Compound, System, Theory, Remark, Result
clean W(110) surface, "O atom (bonded to C, and to W of the surface) of intact adsorbed benzaldehyde, θ = 0.88 nm⁻²", r2SCAN ΔSCF on r2SCAN+rVV10 geometries, "its lab check passed, but had no case like this", "core-level O 1s binding energy (from the Fermi level, calibrated to one measured line) 531.03 eV"
"Al₂O₃(0001) (α phase, hydroxylated, terminal OH: 5.1 nm⁻², bridging OH: 5.1 nm⁻²)", "surface O atom (bonded to 3 Al; 2.5 Å below the adsorbate-free surface's top heavy atom) beside intact adsorbed aniline, θ = 0.73 nm⁻²", HSE06 ΔSCF on r2SCAN+rVV10 geometries, "at best metastable, as a reacted form is lower; a bond of the surface opens", "core-level O 1s binding energy (from the vacuum level of the adsorbate-free surface, calibrated to one measured line) 535.83 eV; core-level O 1s binding-energy shift (relative to the substrate's own line) -0.66 eV"